First-principles data

Crystal, Space group, System, Theory, Remark, "Q (V_Si mechanism, equilibrium, Mo-rich, from the most stable site) [eV]", "Equilibrium E_a for Si-vacancy-assisted diffusion from the ground-state site, Si-rich [eV]"
tetragonal molybdenum silicide (MoSi₂), #139, "Sn in solid solution, rich limits set by the pure elements or spontaneous vacancies, ignoring other compounds", optB86b-vdW on r2SCAN geometries, the same calculation in r2SCAN missed its lab check; may not be converged with the cell's size; this route is in doubt, 1.86, 2.55